Sn3HfSe8 (Pm-3m), external pressure of 4 GPa by PET-MAD-S 1.6 (machine-learned potential) → volume 24 A^3/atom
Ru2CaSrO6 (I-42m), ε_biax = -0.5% in the (001) plane by PBE → volume 12 A^3/atom